DFT results

With r²SCAN, we obtain for a LaAgPb2(111) slab (space group P4/mmm) a vacuum work function of 3.53 eV.
With r²SCAN, we obtain for a Zr6RuO(1-11) slab (space group P-1) a vacuum work function of 3.09 eV.